With r2SCAN+DMFT at 600 K with no U on the anions, we obtain for ZrRu3O8 (space group Immm) (double counting: following, kelvin: 600, wavelength: 633) a calculated paramagnetic-state gap in the dynamical mean-field theory calculation of optical properties of 0.0 eV, a DMFT reflectance at 633 nm of 11 %, a DMFT optical conductivity integrated up to 0.5 eV, normalized to the band-structure value of 91 %, a DMFT solar absorptance of a flat metal surface of 58 % and a DMFT luminous transmittance of a 10 nm thick metallic film of 74 %. With r2SCAN+DMFT at 600 K with a fixed double counting, we obtain for B2 CoGa (space group Pm-3m) (double counting: fixed, kelvin: 600, wavelength: 633) a calculated paramagnetic-state gap in the dynamical mean-field theory calculation of optical properties of 0.0 eV, a DMFT reflectance at 633 nm of 47 %, a DMFT absorption coefficient at 633 nm of 50.7 per μm, a DMFT optical conductivity integrated up to 0.5 eV, normalized to the band-structure value of 84 %, a DMFT solar absorptance of a flat metal surface of 49 % and a DMFT luminous transmittance of a 10 nm thick metallic film of 39 %. In the lab, Ti3SiC2 (P63/mmc) shows a band gap of 0 eV (a metal, no gap). Calculations on Ti3SiC2 (space group P63/mmc) (double counting: fixed, kelvin: 600, wavelength: 633) with r2SCAN+DMFT at 600 K with a fixed double counting yield a calculated paramagnetic-state gap in the dynamical mean-field theory calculation of optical properties of 0.0 eV, a DMFT reflectance at 633 nm of 51 %, a DMFT absorption coefficient at 633 nm of 57.4 per μm, a DMFT optical conductivity integrated up to 0.5 eV, normalized to the band-structure value of 95 %, a DMFT solar absorptance of a flat metal surface of 46 % and a DMFT luminous transmittance of a 10 nm thick metallic film of 23 %.